Simulation summary

Compound & Symmetry & Case & Method & Remark & Result & observed \\
\hline
HfMnCoRh & F-43m & +1% axial strain along [001] at fixed cross-section & rMS-RPBEl & - & magnetization M 1.29 μB/atom & - \\
Zn3CdHg2S6 & P1 & - & MACE-MPA-0 (machine-learned potential) & - & G_VRH 21.69 GPa; Young's modulus (Voigt–Reuss–Hill average) 57.96 GPa; Poisson's ratio (Voigt–Reuss–Hill average) 0.336; isotropic aggregate VP 4.038 km s⁻¹; vt (polycrystal) 2.007 km s⁻¹; Debye temperature from elastic constants 235.2 K & - \\
Bi2Sb4SeTe8 & Cm & - & evGW0@r²SCAN & - & calculated energy band gap 0.53 eV & - \\
La2AsSb & Imma & - & PET-OMAD-S (machine-learned potential) & - & G_VRH 13.21 GPa; Young's modulus (Voigt–Reuss–Hill average) 37.05 GPa; highest Γ-point phonon frequency of the simulation cell 144.5 cm⁻¹; ΔE relative to the R-3m configuration 20.44 meV atom⁻¹; Poisson's ratio (Voigt–Reuss–Hill average) 0.402; isotropic aggregate VP 3.595 km s⁻¹ & - \\
TiNiAl4 & I212121 & - & r²SCAN+rVV10 & doubtful: it includes the strain energy of another functional's geometry & heat of formation -0.31 eV atom⁻¹ & - \\
NiPdSn8 & C222 & - & HSE & doubtful: it includes the strain energy of another functional's geometry & heat of formation -0.16 eV atom⁻¹ & - \\
ordered Ga0.5Al0.5Se & P-6m2 & -3% (0001) biaxial strain, out-of-plane dimension fixed & PBEsol+D3(BJ) & - & calculated energy band gap 0.81 eV & - \\
C6H10INO2 & P-1 & at 4 GPa & DD-r²SCANH & - & calculated lowest direct band-gap energy E_dir 6.314 eV & - \\
Fe2IrB3 & R32 & - & GGA-PBEsol & - & cell volume per atom 8.8 Å³ per atom & - \\
Zr3Cu4SiGe & P-6 & - & r²SCAN & - & heat of formation -0.55 eV atom⁻¹ & - \\
C8H32N4O16P4 & I-4 & - & rVV10 & - & calculated lowest direct band-gap energy E_dir 5.202 eV & - \\
CoGe2 (cobalt digermanide) & C2/m & +1% isotropic strain within the (001) plane & r²SCAN & - & lattice parameter along the a axis 8.400 Å; unit-cell edge length b 3.430 Å; c 6.980 Å; ρ 7.839 g/cm³; ⟨dNN⟩ 2.405 Å; d_min(Co–first shell) 2.371 Å & unstrained CoGe2 (face-centered orthorhombic): density 7.5 g/cm³ \\
BaSiV2O8 & P-3m1 & - & r²SCAN & - & heat of formation -2.88 eV atom⁻¹ & - \\
ScPb2NbO6 & Amm2 & - & r²SCAN & - & hole effective mass (harmonic mean over directions) 0.622 m_0 & - \\
RuGa2 & Fddd & on the lattice of FeGa2 & HSE & - & calculated energy band gap 0.80 eV & unstrained RuGa2 (Fddd): optical gap 0.85 eV (300 K, direct) \\
In2MnZnF6 & Fm-3m & - & r²SCAN & doubtful & hole effective mass (harmonic mean over directions) 2.003 m_0 & - \\
ScTaS4 & P2/m & +0.8% isotropic strain within the (100) plane & rVV10 & - & strain-induced change in total energy 1.299 meV atom⁻¹; ⟨σ∥⟩ (tension positive) 1.200 GPa & - \\
Fe2TlTe3 & Cmcm & spins up-down-up-down & MS0 & - & DOS within ~0.4 eV of EF 0.410 states/eV per atom; maximum local spin moment 2.634 μB & - \\
Cs2CdSnTeSe3 & Cmm2 & - & r²SCAN+D3(BJ)-ATM & - & electron band mass 0.87 m_0 & - \\
TiCu5 & F-43m & +1.5% uniaxial strain along [110] & WC & - & DOS within ~0.2 eV of EF 0.709 states/eV per atom & - \\
BaCaAl4O8 & Pm & - & SCAN & - & E_onset (α = 10 μm⁻¹) 5.713 eV; R(589 nm) 8.468 %; real refractive index (589 nm) 1.821; 589 nm extinction coefficient 0.000; real refractive index (193 nm) 2.108; 193 nm extinction coefficient 0.289 & - \\
ordered IrGe0.4Si0.6 & P2/m & under an applied pressure of 4.5 GPa & r²SCAN & - & lattice parameter along the a axis 6.535 Å; unit-cell edge length b 2.851 Å; c 7.388 Å; ρ 14.48 g/cm³; ⟨dNN⟩ 2.527 Å; mean distance d_avg of the 12 nearest atoms from the Ir site 2.707 Å & - \\
Pt2Se3 & R-3m & - & rev-vdW-DF2 & - & cell volume per atom 20.2 Å³ per atom & - \\
Ag7Al & Fmmm & +4.5% shear strain between [010] and [100] & AM05 & - & DOS within ~0.2 eV of EF 0.286 states/eV per atom & - \\